DFT results

Calculations on the (11-20) facet of SnGeSTe (R3m) (8.3 Å thick film) with r²SCAN+rVV10 yield an ionization potential of 4.83 eV. Calculations on the (11-20) facet of Al2CS (R3m) (13.8 Å thick film) with r²SCAN+D3(BJ) yield an ionization potential of 4.87 eV. Calculations on the (100) facet of Cd3SSeTe (Imm2) (8.9 Å thick film) with HSE06@PBE yield an ionization potential of 5.92 eV. Calculations on an atomically thin sheet of SnGeSb4Se8 (C2/m) (1 monolayer) with HSE06 yield an ionization potential of 5.65 eV. With PBEsol, we obtain for a slab model of the (0001) surface of Gd2O3 (roughly 12 angstroms thick) an ionization potential of 5.85 eV. Calculations on the (0001) facet of low quartz (SiO2) (5.5 Å thick film) with HSE06@PBE yield an ionization potential of 9.61 eV. As measured, SiO2 (amorphous) has an ionisation energy of 9.4 eV. With PBEsol, we obtain for the (010) facet of Hg2ZnTe3 (Imm2) (6.9 Å thick film) an ionization potential of 5.10 eV. With r2SCAN, we obtain for the (10-10) facet of wurtzite GaN (P63mc) (13.8 Å thick film) an ionization potential of 5.89 eV. As measured, GaN (P63mc) has an ionisation energy of 7.5 eV (p-type; sum of electron affinity and band gap).